Compound  Symmetry  Theory  Result
Cu6 Si1 Zn2  C2/m  r2SCAN  NN Cu–Si separation 2.51 angstrom; shortest Cu–Cu distance 2.52 angstrom; NN Cu–Zn separation 2.52 angstrom
Ca2 O4 Pt1  Pbca  r2SCAN  NN Pt–O separation 2.02 angstrom; NN Ca–O separation 2.27 angstrom
Cl2 Cs2 F4 Pd1  I4/mmm  r2SCAN  NN Pd–F separation 1.93 angstrom; NN Pd–Cl separation 2.31 angstrom; NN Cs–F separation 3.28 angstrom
Bi5 S8 Tl1  Cm  r2SCAN+rVV10  NN Bi–S separation 2.71 angstrom; NN Tl–S separation 3.04 angstrom
Ni4 Rh1 Zr1  F-43m  r2SCAN  shortest Ni–Ni distance 2.34 angstrom; NN Ni–Rh separation 2.78 angstrom; NN Zr–Ni separation 2.79 angstrom
Cr1 Mo5 V6  Cmmm  r2SCAN  NN V–Cr separation 2.62 angstrom; NN V–Mo separation 2.62 angstrom
Ni12 Si6 Sr1  R-3m  r2SCAN  NN Ni–Si separation 2.23 angstrom; NN Sr–Ni separation 3.21 angstrom
C11H13N5  P-1  r2SCAN+rVV10  NN C–H separation 1.08 angstrom; NN C–N separation 1.17 angstrom; shortest C–C distance 1.21 angstrom